First-principles data

With GGA-PBEsol, we obtain for LiScS2 in P-6m2, hexagonal (remark: without LO-TO splitting) a highest-frequency Γ mode without LO–TO splitting of 353 1/cm.